{"formula": "RhCu5", "sg": "P4/mmm", "xc": "GGA-PBEsol", "calculated E_g [eV]": 0.00}
{"formula": "Pd3FePt4", "sg": "P4/mmm", "case": "on the lattice of Mn3FePt4", "xc": "PBEsol+SOC", "electronic density of states near the Fermi level (within about 0.2 eV) [states/eV per atom]": 1.357, "max. atomic spin moment m_s [μ_B]": 2.967, "maximum magnitude of the site-projected orbital moment [μ_B]": 0.063}
{"formula": "GaIr2Fe4Ge", "sg": "P-4m2", "xc": "PBEsol+SOC", "net magnetization [μB per atom]": 1.23}
{"formula": "Ca3AlNSb2", "sg": "Immm", "xc": "r²SCAN", "density ρ [g/cm^3]": 4.153, "average nearest-neighbour interatomic distance [Å]": 2.552, "unit cell dimension a [Å]": 4.185, "b-axis length [Å]": 4.784, "length of lattice vector c [Å]": 16.17, "mean distance d_avg of the 2 nearest atoms from the Al site [Å]": 2.092}
{"formula": "CrLi2RbO4", "sg": "I-42m", "case": "FM ordering", "xc": "v2-sregTM", "max. atomic spin moment m_s [μ_B]": 0.888}
{"formula": "Sn2TaSe6", "sg": "C2/m", "xc": "GGA-PBEsol", "electronic density of states near the Fermi level (within about 0.2 eV) [states/eV per atom]": 0.215}
{"formula": "W3Ge", "sg": "Pm-3n", "xc": "PET-OMAD-S (machine-learned potential)", "modulus of rigidity (Hill average) [GPa]": 112.9, "isotropic Young's modulus in the Voigt–Reuss–Hill (VRH) scheme [GPa]": 295.3, "elastic stiffness coefficient c11 [GPa]": 479.7, "elastic stiffness coefficient c12 [GPa]": 143.4, "elastic stiffness coefficient c44 [GPa]": 86.06, "Poisson's ratio from the Hill-averaged bulk and shear moduli": 0.307}
{"formula": "Cr3Si", "sg": "Pm-3n", "case": "ε_biax = +2% in the (001) plane", "xc": "SCAN", "electronic density of states near the Fermi level (within about 0.2 eV) [states/eV per atom]": 0.656, "ΔE vs. the undeformed cell [meV/atom]": 14.74, "⟨σ_∥⟩ (tension positive) [GPa]": 10.59}
{"formula": "HgCd2Se2Te", "sg": "Cm", "xc": "HSE", "unit cell dimension a [Å]": 14.76, "b-axis length [Å]": 4.455, "length of lattice vector c [Å]": 6.283, "density ρ [g/cm^3]": 6.315, "average nearest-neighbour interatomic distance [Å]": 2.693, "conventional-cell β [deg]": 115.2}
{"formula": "InAu6Ge", "sg": "Cmmm", "xc": "MACE-MPA-0 (machine-learned potential)", "energy difference ΔE with respect to the I4/mmm ordered configuration [meV/atom]": 0.678}
{"formula": "Mo4GaTe4Se4", "sg": "F-43m", "case": "+1.5% biaxial strain in the (001) plane, other dimensions held", "xc": "TM", "remark": "doubtful: the smearing may have much effect on the result", "spin polarisation of the electronic states near the Fermi level [%]": -13.39, "max. atomic spin moment m_s [μ_B]": 0.204}
{"formula": "Hg2CdTe3", "sg": "Cmc21", "xc": "GGA-PBEsol", "formation energy [eV/atom]": -0.21}
{"formula": "SnLa2SrO6", "sg": "R-3", "case": "with the lattice vectors of CaLa2SnO6", "xc": "r²SCAN", "electron effective mass m* [m₀]": 0.65}
{"formula": "CrK3O8", "sg": "I-42m", "xc": "RS-DDH", "net magnetization [μB per atom]": 0.08}
{"formula": "Pt18Fe4CrV", "sg": "I4/mmm", "case": "ε_biax = -2.4% in the (001) plane", "xc": "GGA-PBEsol", "remark": "not the ground state", "electronic density of states near the Fermi level (within about 0.4 eV) [states/eV per atom]": 1.085, "spin polarisation of the electronic states near the Fermi level [%]": -12.90, "max. atomic spin moment m_s [μ_B]": 3.288, "ΔE vs. the undeformed cell [meV/atom]": 20.10, "⟨σ_∥⟩ (tension positive) [GPa]": -9.704}
{"formula": "Ir2TaYSb2", "sg": "Pmn21", "xc": "GGA-PBEsol", "reciprocal of the direction-averaged inverse hole effective mass [m₀]": 0.726}